Computed values

1. a 5-atom Co cluster on Si(111), with one CH3 on each top Si atom, lowest form found, unreacted with the surface: GGA-PBEsol (remark: the same calculation in r2SCAN+rVV10 missed its lab check; may include a change of the surface itself; an atom lies within the surface; the lowest form lies wholly beneath the top layer; a cluster changed between flat and heaped in this method; the flat form isn't level) per-atom dissociation energy of the supported cluster into isolated adatoms 0.82 eV, detachment energy of one atom to an isolated adatom 1.35 eV, excess energy per atom relative to the bulk metal 0.36 eV, cohesive energy per atom of the adsorbed cluster, including its bonding to the surface, vs. free atoms (positive = bound) 5.46 eV, E_3 + E_2 − E_N (adsorbed clusters, N the total number of atoms) 2.22 eV
2. Al_4 adsorbed on C54-phase TiSi2(001), clean surface, lowest-energy isomer identified, without surface reaction: r2SCAN+rVV10 (remark: this method missed its lab check; rests on an intact structure that is metastable against reacting with the surface; the thin slab distorts; the surface is metastable, as it has a lower form) per-atom dissociation energy of the supported cluster into isolated adatoms 0.42 eV, detachment energy of one atom to an isolated adatom 0.45 eV
3. a 6-atom Zn cluster on bare β-Si3N4(0001), lowest form found, unreacted with the surface: rev-vdW-DF2 (remark: the same calculation in r2SCAN+rVV10 missed its lab check; the intact adatom is only metastable; the surface is metastable, as it has a lower form; the flat form isn't level) per-atom dissociation energy of the supported cluster into isolated adatoms 0.11 eV, detachment energy of one atom to an isolated adatom -0.07 eV
4. a 5-atom In cluster on Ag(111), lowest form found, unreacted with the surface: GGA-PBEsol (remark: the same calculation in r2SCAN+rVV10 missed its lab check; a larger cell may hold a lower, longer shape) per-atom dissociation energy of the supported cluster into isolated adatoms 0.28 eV, detachment energy of one atom to an isolated adatom 0.49 eV, cohesive energy per atom of the adsorbed cluster, including its bonding to the surface, vs. free atoms (positive = bound) 2.80 eV, E_3 + E_2 − E_N (adsorbed clusters, N the total number of atoms) 0.69 eV